DFT (r2SCAN) predicts that Mg at the Σ5 (001) twist grain boundary in fcc Cu (one solute atom per 0.64 nm²) (remark: only its sign was checked against measurements) has a free-surface minus interface segregation energy per solute atom (Rice-Wang, negative = embrittling), with the most stable site on either fracture surface of -0.34 eV and a solute-induced change in work of separation, with the solute at its most stable site on either fracture surface of -0.09 J m⁻². DFT (PBEsol) predicts that O_i at the (113) twin in C54 TiSi2 (1 solute atom per 0.72 nm², axes chosen with a < b < c) (remark: not checked against measurements; the fracture surfaces are metastable) has a Rice-Wang change in work of separation per solute atom, solute left in its as-cleaved position (negative if embrittling) of -1.21 eV.